DFT results

* Mg4TeSe3 in Cm: DFT-LDA (remark: doubtful) hole effective mass (harmonic mean over directions) 0.542 m_e